Calculated properties

Compound & Symmetry & Theory & Result \\
\hline
monoclinic Mn$_3$NiAs$_4$ & P2/m & r2SCAN & mean atoms-in-molecules (AIM) charge on Mn 0.85 e; mean atoms-in-molecules (AIM) charge on Ni 0.19 e; mean atoms-in-molecules (AIM) charge on As -0.69 e \\
monoclinic Li$_5$Mg$_7$ & C2/m & r2SCAN & reflectivity (450 nm) 82 %; reflectivity (550 nm) 80 %; reflectivity (633 nm) 77 %; reflectivity (650 nm) 76 % \\